Calculations on Ag on Al's site in wurtzite AlN in P63mc (charge 0, spin 1, about C1 symmetry) with DD-PBE0 on HSE06 geometries yield a summed spin population Σρ(Ag) of 0.47 electrons, a summed spin population Σρ(Al) of 0.03 electrons and a summed spin population Σρ(N) of 1.50 electrons.